Calculated properties

compound & space group & case & method & remark & substitution energy [eV] \\
\hline
Pb$_7$S$_4$Se$_3$ & P1 & Te$_{Se}$ center (site 2 of 3), site fraction 1/6 & r2SCAN & - & 0.7 \\
Pb$_2$GeBr$_6$ & P$\bar{3}$1m & Sb$_{Pb}$ center, site fraction 1/6 & HSE06 & doubtful: it includes the strain energy of another functional's geometry & 2.7 \\
infinite-layer SrCuO$_2$ & - & Bi$_{Cu}$ center, site fraction 1/8 & PBEsol & - & 0.1 \\
kesterite Cu$_2$ZnGeTe$_4$ & - & Cr$_{Ge}$ center, site fraction 1/4 & PET-OMat-S (machine-learned potential) & - & 0.6 \\
Cd4ZnS5 & I-4 & As substituting for S (next to 4 Cd), 1 in 15 & r2SCAN & - & 2.6 \\
Cr2NiB2 & Immm & Pt substituting for Ni, 1 in 7 & PET-OMat-S (machine-learned potential) & - & 1.2 \\
α-magnesium sesquicarbide & - & Br$_{Mg}$ center, site fraction 1/16 & r2SCAN & - & 4.1 \\
Sn3Ge3Se4Te2 & Cm & As substituting for Te (next to 4 Ge and 2 Sn), 1 in 6 & r2SCAN-L & doubtful: it includes the strain energy of another functional's geometry & 0.6 \\
γ-germanium nitride & - & W$_{Ge}$ center (6-fold site), site fraction 1/24 & LDA & doubtful: it includes the strain energy of another functional's geometry & 1.5 \\
Na$_5$CuO$_2$Te & P4/mmm & As$_{Te}$ center, site fraction 1/4 & MACE-MPA-0 (machine-learned potential) & - & 1.8 \\
α-diniobium carbide & Pnma & Ti$_{Nb}$ center (site 2 of 2), site fraction 1/16 & r2SCAN+SOC & doubtful: it includes the strain energy of another functional's geometry & -0.1 \\
Sr$_2$Ir$_4$InGe$_3$ & C222 & Cu$_{Ge}$ center (4-fold site), site fraction 1/9 & PBEsol & - & 1.0 \\
calcium metagermanate perovskite & Pnma & P$_{O}$ center (4-fold site), site fraction 1/24 & MACE-MPA-0 (machine-learned potential) & - & 7.3 \\
sanmartinite (zinc tungstate) & - & Ga$_{W}$ center, site fraction 1/4 & PBEsol & - & 7.9 \\
Ni$_3$AgCu$_2$Sn$_2$ & P$\bar{4}$m2 & Pt$_{Ag}$ center, site fraction 1/4 & SevenNet-l3i5 (machine-learned potential) & - & -1.1 \\
Y2PdGa & Fm-3m & Hf substituting for Y, 1 in 16 & r2SCAN+SOC & - & 0.5 \\
La2Rh3PtP4 & C222 & Au substituting for Rh (4-fold site), 1 in 9 & optB88-vdW & doubtful: it includes the strain energy of another functional's geometry & 0.6 \\
AuInBi & C2/m & As substituting for Bi, 1 in 8 & HSE06 & doubtful: it includes the strain energy of another functional's geometry & 0.5 \\
akimotoite (magnesium metasilicate) & R$\bar{3}$ & Te$_{Si}$ center, site fraction 1/8 & r2SCAN+rVV10 & - & 8.6 \\
Sr$_4$In$_2$N & I4$_1$/amd & P$_{N}$ center, site fraction 1/4 & r2SCAN & - & 0.2 \\
Sc$_2$GeSb$_2$Te$_7$ & P$\bar{3}$m1 & Br$_{Te}$ center (next to 3 Sc), site fraction 1/21 & PET-OMat-S (machine-learned potential) & doubtful: it includes the strain energy of another functional's geometry & -0.4 \\
ScHfTe$_4$ & P2/m & Ti$_{Hf}$ center, site fraction 1/4 & MACE-MPA-0 (machine-learned potential) & doubtful: it includes the strain energy of another functional's geometry & 0.5 \\
V$_6$Cr$_7$ & R$\bar{3}$m & Zr$_{V}$ center (15-fold site), site fraction 1/24 & r2SCAN & - & 0.5 \\
ZrSn3SSe7 & P1 & Cl substituting for Se (site 1 of 7), 1 in 14 & MACE-MPA-0+D3(BJ) (machine-learned potential) & - & -1.3 \\
Ca$_2$Ir$_2$GaAl & C2/c & Ru$_{Ir}$ center, site fraction 1/8 & r2SCAN+SOC & doubtful: it includes the strain energy of another functional's geometry & 1.3 \\
Rh$_2$CuAl & Fm$\bar{3}$m & Zn$_{Cu}$ center, site fraction 1/8 & HSE06 & - & -1.4 \\
Ca3Ni7B2 & C2/m & Co substituting for Ni (12-fold site), 1 in 21 & N12 & doubtful: it includes the strain energy of another functional's geometry & 0.3 \\
Ga3AlNP3 & Pmm2 & Si substituting for Ga (site 3 of 3), 1 in 12 & MACE-MPA-0 (machine-learned potential) & - & 0.4 \\
CsCl-type ruthenium monosilicide & Pm$\bar{3}$m & Zn$_{Ru}$ center, site fraction 1/16 & LDA & doubtful: it includes the strain energy of another functional's geometry & 3.2 \\
Pt$_2$Al & Pnma & Cd$_{Al}$ center, site fraction 1/8 & N12 & - & 2.2 \\
stannite CZTS & - & Se$_{Cu}$ center, site fraction 1/10 & r2SCAN+D3(BJ)+SOC & doubtful: it includes the strain energy of another functional's geometry & 2.5 \\
Ta2RuCo5 & Cmmm & Nb substituting for Ta, 1 in 8 & OFR2 & doubtful: it includes the strain energy of another functional's geometry & 0.2 \\